First-principles data

PBEsol gives Au-site V impurity at the 60° dislocation (b = 1/2⟨110⟩) in Au in Fm-3m (Burgers vector b = 1/2⟨110⟩, ξ = ⟨110⟩, glide on (111), linear defect density of 1 per 8.7 Å) (remark: the same calculation in r2SCAN missed its lab check in other metals; only the best place tried, as it's hardly bound or is repelled) an Eb to the dislocation, positive if attractive of 0.01 eV. B2GP-PLYP-D3(BJ)//ωB97X-D3(BJ) gives the gas-phase ion-pair formation e⁻ + Mo(NMe2)2 → Mo(NMe2)⁻ + NMe2⁺ (rearranged) + e⁻ (remark: not checked against measurements; spin-contaminated) a 0 K thermochemical threshold energy of 8.54 eV. CCSD(T)//ωB97X-D3(BJ) predicts that gas-phase Sc(propan-2-yl)Cl2 → ScCl2 + propan-2-yl (remark: not checked against measurements) has a D_0 of 3.09 eV. G0W0@ωB97X-D3(BJ)//ωB97X-D3(BJ) gives gaseous SbCl2(SMe) (name: dichloro(methanethiolato)antimony) (remark: not checked against measurements) a negative of the energy of occupied level 2 relative to vacuum, counted from the highest, degenerate levels grouped of 10.1 eV, a negative of the energy of occupied level 3 relative to vacuum, counted from the highest, degenerate levels grouped of 11.4 eV, a negative of the energy of occupied level 4 relative to vacuum, counted from the highest, degenerate levels grouped of 11.8 eV, a negative of the energy of occupied level 5 relative to vacuum, counted from the highest, degenerate levels grouped of 12.5 eV, a negative of the energy of occupied level 6 relative to vacuum, counted from the highest, degenerate levels grouped of 13.6 eV and a negative of the energy of occupied level 7 relative to vacuum, counted from the highest, degenerate levels grouped of 13.7 eV. PW6B95-D3(BJ)//ωB97X-D3(BJ) predicts that SiH2I2 + PH3 → PH2SiH2I + HI (gas-phase protonolysis) (remark: the same calculation in ωB97M-V missed its lab check on activation energies) has a ΔH‡(298 K) relative to separated reactants on the singlet surface of 99.0 kJ/mol. r²SCAN on HSE06 geometries gives Hf on La's site next to a vacancy of La in hexagonal La2O3 in P-3m1 (charge -1, spin 1/2, about C1 symmetry, nucleus: La with 7 O at 2.38 to 2.79 Å, 2.57 Å from the atom with the most spin) (remark: this charge is never the stable one; not fully relaxed; the isotropic part lacks core polarization) a ¹³⁹La Fermi contact hyperfine coupling of -12.2 MHz and an anisotropic HF constant b of ¹³⁹La (defined by A∥ = a + 2b) of 1.41 MHz. harmonic transition-state theory on r²SCAN+rVV10//rev-vdW-DF2 gives the dissociation of Mo(NH2)(CO)4* into Mo(CO)4* and NH2* on Mo/N-terminated β-Mo2N(001) (remark: the same calculation in rev-vdW-DF2 missed its lab check on barriers; a bond is so stretched that an adsorbate may be little more than its pieces; a ligand is bound by another atom than usual) a log10 kb (s⁻¹ per site, unit coverages) at 300 °C of 9.5. HISS gives the oxygen vacancy with 2 added hydrogen atoms near the interface of Al2O3 deposited on 4H-SiC(0001) (0.8 Å into a-Al2O3 from interface 1, Al2O3/4H-SiC(0001) (Si face)) (remark: one site in one model; includes a wider rearrangement of the stack; not checked against measurements) an EB (positive = exothermic binding) from 2 atomic H, same charge 0 on both sides of the reaction of 4.60 eV, a binding energy (positive if bound) relative to 2 free H atoms (Fermi level at mid-gap of 4H-SiC) of 5.27 eV and a binding energy (positive if bound) relative to 2 free H atoms (Fermi level at the CBM of 4H-SiC) of 4.60 eV. binary-encounter-Bethe (BEB) theory on G0W0 levels//ωB97X-D3(BJ) gives gaseous tBu-amd (name: the neutral radical of the N,N'-di-tert-butylacetamidinato ligand) (remark: this method missed its lab check) a peak electron-impact TICS of 33.0 Å². r²SCAN+rVV10 gives the reaction Pd(NMe3)* + 2 Cl* → Pd vacancy + PdCl2(NMe3)(g) at a top Pd atom (originally bonded to 4 Cl) on α-PdCl2(110) (1.55 nm² cell) (remark: not checked against measurements; a state may be metastable) an E_des(etch product) of 3.88 eV. HSE06 (partly with r²SCAN force constants) + T-matrix and Boltzmann transport gives Fe on Ga's site in β-Ga2O3 in C2/m (octahedral Ga site, charge +1, 2 unpaired electrons, no free-carrier scattering, 1e20 defects/cm³) (remark: the same calculation in r2SCAN missed its lab check on dopants that give free carriers; the defect's scattering is probably a little low; leaves out scattering by the defect's spin or reorientation; the change in the bonds probably reaches beyond the atoms calculated) a ⟨τph-def⁻¹⟩ at 1.5 THz of 0.43 ns⁻¹, a ⟨τph-def⁻¹⟩ at 2 THz of 2.3 ns⁻¹, a ⟨τph-def⁻¹⟩ at 3 THz of 8.2 ns⁻¹, a ⟨τph-def⁻¹⟩ at 4 THz of 35 ns⁻¹ and a ⟨τph-def⁻¹⟩ at 6 THz of 46 ns⁻¹. harmonic transition-state theory on rev-vdW-DF2 gives the reaction Ru(EtCp)2* → Ru(cyclo[C(CH2CH3)CCHCHCH])(EtCp)* + H* on Ru(10-15) (remark: this method missed its lab check on barriers; an adsorbate's ring lies on the surface, and has nearly left its metal; the barrier may be too low, as DFT didn't follow the whole path) a log₁₀ of the forward rate constant kf (s⁻¹) at 200 °C of 6.9, a log₁₀ of the forward rate constant kf (s⁻¹) at 300 °C of 7.9, a log₁₀ of the forward rate constant kf (s⁻¹) at 400 °C of 8.6 and a log10 kb (s⁻¹ per site, unit coverages) at 300 °C of -12.4. LAK on r²SCAN geometries predicts that a Zn atom (bonded to 4 O at 1.93 to 2.09 Å) in amorphous Ga-Zn mixed oxide with a molar Ga-to-Zn ratio of 2:1 (defect-free quenched configuration #5) (remark: such values missed their lab check; a learned potential made the glass) has a ⁶⁷Zn quadrupole coupling constant (C_Q) of 24.2 MHz. LAK with a full core hole on r²SCAN geometries predicts that an O atom (neighbours Zn at 1.88 Å (which has 4 O), Zn at 1.98 Å (4 O), Zn at 2.12 Å (4 O), In at 2.30 Å (6 O)) in amorphous In-Zn mixed oxide with a molar In-to-Zn ratio of 1:5 (non-defective cell, melt-quench realization 3, spectrum broadened by 1 eV, photon energies calibrated using the experimental ZnO peak) (remark: not checked against measurements; a learned potential made the glass) has a σ_peak (O K-edge absorption, 1st of 3 peaks) of 0.86 Mb, an O K-edge absorption cross section at the 2nd of 3 peaks of 0.78 Mb and an O K-edge NEXAFS cross section at the 3rd of 3 maxima of 0.50 Mb. PBEsol gives Cl diffusion along the Σ7 (111) twist grain boundary in fcc Cu (remark: the same calculation in r2SCAN missed its lab check) an energy of Cl in the substitutional position above its ground-state configuration there of 0.00 eV, a relative energy of the substitutional Cl–vacancy pair on Cu sites, referenced to the most stable Cl state there of 0.23 eV and an excess energy of interstitial or interstitialcy Cl over the most favorable Cl state there of 1.67 eV. r²SCAN+rVV10 predicts that a shorted metal-ferroelectric-metal structure of Pca2_1 ZrO2(001) with N-terminated HfN(111) as top and bottom electrodes (8 cation planes thick, rocksalt HfN coherently strained to the film, sharp interfaces, no domain walls, polarization with respect to cubic fluorite, plane number increasing across the film in the polarization direction) (remark: not checked against measurements; an electrode reconstructed) has a mean Bader charge per cation in cation plane 7 of 2.66 e and a mean Bader charge per cation in cation plane 8 of 2.55 e. r²SCAN+rVV10 predicts that the etch step (*NH)(*O)SiF2 + HF(g) + H2O(g) → (*O)SiF3···*NH2 + H2O(g) (HF adding across the Si-N back bond, with H2O as the proton's relay; once the site has reacted with 1 HF) on amorphous Si2N2O surface bearing 1.7 NH2 groups, 3.4 OH groups and 3.4 NH groups per square nanometer (starting coordination of the Si site: 2 F at 1.58, 1.60 Å + 1 O at 1.62 Å + 1 N at 1.68 Å, A_cell = 1.18 nm²) (remark: this method missed its lab check on barriers; a higher saddle may lie on the way; a lower path may exist; its edge-sharing tetrahedra may be unusually reactive; one patch of a glass that a learned potential made; one site of one small amorphous model; the surface is metastable, as it has a lower form) has a ΔE‡ relative to the adsorbed reactants of 1.62 eV. r²SCAN ΔSCF on r²SCAN+rVV10 geometries predicts that a surface Hf atom (bonded to 5 O, and to F and Xe of the adsorbate; 1.0 Å below the adsorbate-free surface's top heavy atom) beside reacted XeF2 (split into Xe (on Hf) and 2 × F (on Hf)) on bare (001) surface of monoclinic HfO2 (coverage = 0.95/nm2) (remark: its lab check passed, but had no case like this; the surface is metastable, as it has a lower form; its calibration, in a metal, may not carry over; other products may be lower; less sure for a transition metal in a compound) has a binding energy Eb of the hafnium 4f7/2 level with respect to the vacuum level of the surface without adsorbates (calibrated to one measured line) of 22.36 eV. r²SCAN+rVV10 predicts that the reaction Ge-Se + NH3 → Ge-NH2 + H-Se of one molecule with one Ge-Se bond in a-GeSe2 (at the TS for cleavage of one typical Ge–Se bond (length 2.38 Å, Ge–Se–Ge angle 80°, Ge center bound to 4 Se, departing Se to 2 Ge)) (remark: a learned potential made the glass; a higher saddle may lie on the way) has a QTAIM charge of the attacked Ge center of 1.31 e, a Bader charge of the leaving selenium of -0.17 e, an atoms-in-molecules (AIM) net charge of the molecule's nitrogen of -1.33 e and a transferred-H Bader charge of -0.03 e. PBEsol on HSE06 geometries predicts that Ge replacing Ga neighboring Fe replacing Ga in hexagonal GaN (q = 0, S = 2, approximate C1 symmetry) has a N↑ − N↓ summed over all Fe atoms of 3.43 electrons, a N↑ − N↓ summed over all Ga atoms of 0.10 electrons, a N↑ − N↓ summed over all Ge atoms of 0.01 electrons and a N↑ − N↓ summed over all N atoms of 0.46 electrons. optB88-vdW//rev-vdW-DF2 gives the reaction CH3CH* → CH2CH* + H* on Al-terminated Ni2Al3(10-11) (remark: not checked against measurements) a reaction energy with each species adsorbed separately of 0.15 eV. HSE06-D3(BJ)//r²SCAN+rVV10 with a ωB97M-V cluster correction predicts that the etch step (*Si)2(*SiCl)GeCl + H(g) → (*Si)(*SiCl)GeHCl + *Si• (H• breaking the Ge-Si back bond, from the Ge side) on Cl/Si0.5Ge0.5(100)-(2×1) at a coverage of one Cl on each dimer atom (site Ge initially bonded to Cl (2.16 Å), Si (2.40 Å), Si (2.41 Å) and Si (2.46 Å), breaking the 2.41 Å bond, 1.22 nm² cell) (remark: not checked against measurements; one random arrangement of the alloy) has an E_rxn (product minus isolated reactants) of -0.77 eV. LAK on r²SCAN geometries gives an O atom (bonded to 1 In and 2 Zn; 2.86 Å from the defect) at interstitial H (charge -1; as H on metal; nearest metals Zn at 1.7 Å, In at 1.8 Å, Zn at 2.7 Å, Zn at 2.8 Å and Zn at 3.0 Å) in amorphous oxide with a metal composition of In:Ga:Zn = 2:1:3 (remark: such values missed their lab check; a learned potential made the glass; usually not the lowest form at this charge; includes a lasting rearrangement of the glass) a ¹⁷O NMR quadrupolar coupling parameter C_Q of 3.41 MHz. transition-state theory with Eckart tunneling on ωB97M-V//ωB97X-D3(BJ) predicts that the gas-phase ligand exchange MoOF4 + CH3CH(CH3)OH → MoO(CH3CH(CH3)O)F3 + HF (remark: this method missed its lab check on rates) has a log10 of the high-pressure-limit rate constant (cm³ molecule⁻¹ s⁻¹) at 100 °C of -15.5, a log10 of the high-pressure-limit rate constant (cm³ molecule⁻¹ s⁻¹) at 200 °C of -15.5, a log10 of the high-pressure-limit rate constant (cm³ molecule⁻¹ s⁻¹) at 300 °C of -15.4 and a log10 of the high-pressure-limit rate constant (cm³ molecule⁻¹ s⁻¹) at 400 °C of -15.3.